{"compound": "amorphous InGaZnO4 of low density (5.53 g/cm³)", "system": "Ga atom (neighbours O at 1.85, 1.87, 1.87 and 1.88 Å; nearest metal In at 2.93 Å; 3.9 Å from the defect) at an O vacancy holding two H (charge +1; as two H on metals; the missing O was bonded to 1 Ga and 2 Zn; nearest metals Zn at 1.8 Å, Ga at 2.2 Å, Zn at 2.5 Å, Zn at 3.3 Å and Ga at 3.7 Å)", "method": "LAK on r2SCAN geometries", "remark": "a learned potential made the glass; the structure isn't a minimum in HSE06; this form is never the stable one in HSE06", "local s spin magnetization inside the PAW sphere [electrons]": -0.002, "p spin population ρp inside the atom's PAW sphere [electrons]": -0.002, "l = 2 spin population in the atom's PAW augmentation sphere [electrons]": 0.002}
{"compound": "amorphous In-Ga-O with In:Ga = 1:5", "system": "In atom (neighbours O at 2.04, 2.08, 2.10, 2.18 and 2.19 Å; nearest metal Ga at 2.99 Å; 4.67 Å from the defect) at an O vacancy holding one H (charge 0; as H on metal; the missing O was bonded to 1 In and 2 Ga; nearest metals Ga at 1.8 Å, Ga at 2.0 Å, In at 2.1 Å, Ga at 3.6 Å and Ga at 3.6 Å)", "method": "r2SCAN", "remark": "a learned potential made the glass; it may ionize in a larger cell; this form is never the stable one in HSE06", "local s spin magnetization inside the PAW sphere [electrons]": 0.007, "p spin population ρp inside the atom's PAW sphere [electrons]": 0.000, "l = 2 spin population in the atom's PAW augmentation sphere [electrons]": 0.000}
{"compound": "amorphous In-Ga-Zn oxide (In:Ga:Zn = 1:3:2)", "system": "Zn atom (neighbours O at 1.90, 1.94 and 2.06 Å; H at 1.62 Å; nearest metal Ga at 2.99 Å; 1.62 Å from the defect) at interstitial H (charge 0; as H on metal; nearest metals Zn at 1.6 Å, In at 2.2 Å, Ga at 2.5 Å, Ga at 3.1 Å and Ga at 3.2 Å)", "method": "LAK on r2SCAN geometries", "remark": "a learned potential made the glass; the structure isn't a minimum in HSE06; this form is never the stable one in HSE06", "local s spin magnetization inside the PAW sphere [electrons]": 0.005, "p spin population ρp inside the atom's PAW sphere [electrons]": 0.013, "l = 2 spin population in the atom's PAW augmentation sphere [electrons]": 0.026}
{"compound": "In-Ga-Zn oxide (amorphous, 1:2:1 metal atomic ratio)", "system": "O atom (neighbours Ga at 1.84 Å (which has 3 O), Zn at 2.11 Å (5 O), In at 2.17 Å (5 O), In at 2.35 Å (5 O); 2.35 Å from the defect) at an O vacancy (charge +1; the missing O was bonded to 1 In, 2 Ga and 1 Zn; nearest metals Ga at 1.9 Å, Zn at 2.0 Å, In at 2.3 Å, Ga at 2.5 Å and Ga at 3.1 Å)", "method": "HSE06 on r2SCAN geometries", "remark": "a learned potential made the glass; this form is never the stable one in HSE06", "local s spin magnetization inside the PAW sphere [electrons]": 0.008, "p spin population ρp inside the atom's PAW sphere [electrons]": 0.071}
{"compound": "In-Ga-Zn oxide (amorphous, 2:1:3 metal atomic ratio)", "system": "Zn atom (neighbours O at 1.93, 1.95, 1.98 and 2.36 Å; H at 1.78 Å; nearest metal Zn at 2.69 Å; 1.78 Å from the defect) at interstitial H (charge 0; as H on metal; nearest metals Zn at 1.7 Å, Zn at 1.8 Å, Zn at 2.1 Å, Zn at 3.5 Å and Ga at 3.5 Å)", "method": "LAK on r2SCAN geometries", "remark": "a learned potential made the glass; the structure isn't a minimum in HSE06; this form is never the stable one in HSE06", "local s spin magnetization inside the PAW sphere [electrons]": -0.008, "p spin population ρp inside the atom's PAW sphere [electrons]": -0.006, "l = 2 spin population in the atom's PAW augmentation sphere [electrons]": 0.051}
{"compound": "amorphous Ga-Zn oxide (Ga:Zn = 1:2)", "system": "Zn atom (neighbours O at 1.84, 1.87 and 2.07 Å; nearest metal Zn at 2.81 Å; 2.16 Å from the defect) at an O vacancy (charge +1; the missing O was bonded to 1 Ga and 3 Zn; nearest metals Ga at 2.0 Å, Zn at 2.2 Å, Zn at 2.3 Å, Zn at 2.7 Å and Zn at 3.3 Å)", "method": "LAK on r2SCAN geometries", "remark": "a learned potential made the glass; this form is never the stable one in HSE06", "local s spin magnetization inside the PAW sphere [electrons]": -0.001, "p spin population ρp inside the atom's PAW sphere [electrons]": 0.004, "l = 2 spin population in the atom's PAW augmentation sphere [electrons]": 0.012}
{"compound": "In-Ga-Zn oxide (amorphous, 1:1:2 metal atomic ratio)", "system": "Ga atom (neighbours O at 1.88, 1.89, 1.91 and 2.00 Å; nearest metal Zn at 2.77 Å; 1.77 Å from the defect) with the most spin in its sphere at an O vacancy (charge +1; the missing O was bonded to 2 In and 1 Ga; nearest metals Ga at 1.8 Å, In at 2.2 Å, In at 2.2 Å, Ga at 3.3 Å and Ga at 3.5 Å)", "method": "LAK on r2SCAN geometries", "remark": "a learned potential made the glass; it may ionize in a larger cell; this form is never the stable one in HSE06", "local s spin magnetization inside the PAW sphere [electrons]": 0.039, "p spin population ρp inside the atom's PAW sphere [electrons]": 0.047, "l = 2 spin population in the atom's PAW augmentation sphere [electrons]": 0.010}
{"compound": "amorphous Ga-Zn-O with Ga:Zn = 2:1", "system": "H atom (neighbours Zn at 1.71 Å (which has 3 O), Ga at 1.76 Å (4 O); nearest O at 2.45 and 2.56 Å) at an O vacancy holding one H (charge 0; as H on metal; the missing O was bonded to 2 Ga and 2 Zn; nearest metals Zn at 1.7 Å, Ga at 2.1 Å, Zn at 2.4 Å, Ga at 2.5 Å and Ga at 3.5 Å)", "method": "HSE06 on r2SCAN geometries", "remark": "a learned potential made the glass; this form is never the stable one in HSE06", "local s spin magnetization inside the PAW sphere [electrons]": 0.001}
{"compound": "In-Ga-Zn oxide (amorphous, 1:3:6 metal atomic ratio)", "system": "Ga atom (neighbours O at 1.82, 1.83, 1.91 and 2.21 Å; nearest metal Zn at 3.02 Å; 1.85 Å from the defect) at an O vacancy (charge +1; the missing O was bonded to 1 Ga and 2 Zn; nearest metals Zn at 1.8 Å, Ga at 1.8 Å, Ga at 2.8 Å, Zn at 2.9 Å and Zn at 3.4 Å)", "method": "LAK on r2SCAN geometries", "remark": "a learned potential made the glass; it may ionize in a larger cell; this form is never the stable one in HSE06", "local s spin magnetization inside the PAW sphere [electrons]": 0.042, "p spin population ρp inside the atom's PAW sphere [electrons]": 0.048, "l = 2 spin population in the atom's PAW augmentation sphere [electrons]": 0.007}
{"compound": "amorphous Ga-Zn oxide (Ga:Zn = 1:5)", "system": "Zn atom (neighbours O at 1.94, 1.95, 2.00 and 2.08 Å; nearest metal Ga at 2.84 Å; 4.69 Å from the defect) at an O vacancy (charge +1; the missing O was bonded to 1 Ga and 3 Zn; nearest metals Ga at 1.7 Å, Zn at 1.9 Å, Zn at 2.5 Å, Zn at 2.7 Å and Ga at 3.2 Å)", "method": "r2SCAN", "remark": "a learned potential made the glass; this form is never the stable one in HSE06", "local s spin magnetization inside the PAW sphere [electrons]": 0.002, "p spin population ρp inside the atom's PAW sphere [electrons]": 0.002, "l = 2 spin population in the atom's PAW augmentation sphere [electrons]": 0.003}
{"compound": "amorphous In-Ga-Zn oxide (In:Ga:Zn = 1:4:1)", "system": "Ga atom (neighbours O at 1.81, 1.83 and 1.88 Å; nearest metal Zn at 2.88 Å; 1.75 Å from the defect) with the most spin in its sphere at an O vacancy holding one H (charge 0; as H on metal; the missing O was bonded to 1 In, 1 Ga and 1 Zn; nearest metals Ga at 1.7 Å, In at 1.8 Å, Zn at 2.1 Å, Ga at 3.5 Å and Zn at 3.6 Å)", "method": "r2SCAN", "remark": "a learned potential made the glass; it may ionize in a larger cell; this form is never the stable one in HSE06", "local s spin magnetization inside the PAW sphere [electrons]": 0.061, "p spin population ρp inside the atom's PAW sphere [electrons]": 0.075, "l = 2 spin population in the atom's PAW augmentation sphere [electrons]": 0.009}
{"compound": "amorphous Ga-Zn-O with Ga:Zn = 1:1", "system": "H atom (neighbours Zn at 1.58 Å (which has 3 O), Zn at 1.71 Å (4 O); nearest O at 2.51 and 2.73 Å) at an O vacancy holding one H (charge 0; as H on metal; the missing O was bonded to 1 Ga and 2 Zn; nearest metals Zn at 1.5 Å, Zn at 2.1 Å, Ga at 2.7 Å, Ga at 3.0 Å and Ga at 3.4 Å)", "method": "LAK on r2SCAN geometries", "remark": "a learned potential made the glass; this form is never the stable one in HSE06", "local s spin magnetization inside the PAW sphere [electrons]": 0.003}